First-principles data

Compound & Symmetry & Case & Method & Remark & Result \\
\hline
AuCs4H3 & Fmmm, no. 69 & - & DFT (LDA) & doubtful: it includes the strain energy of another functional's geometry & ΔHf -0.31 eV/atom \\
WTl3O3F3 & R3, no. 146 & at 2 GPa & AM05 & - & me* 0.68 mₑ \\
NiPS3 & C2/m & - & DFT-HSE06 & - & net magnetization 0.00 μ_B/atom \\
Pt2Ta3ZrGe4 & P-1, no. 2 & - & DFT-r2SCAN & - & theoretical bandgap energy 0.00 eV \\